DFT results

Compound  Symmetry  System  Method  Theoretical largest E_g near the Fermi energy [eV]  Theoretical energy gap between occupied and unoccupied states [eV]
monoclinic InNbS6Tl4  Cm  -  rev-vdW-DF2  0.560  0.560
KMgP  Cmme  under -4.5% of biaxial strain in the (110) plane (on the ordered crystal's own axes)  HSE06@PBE  2.780  2.780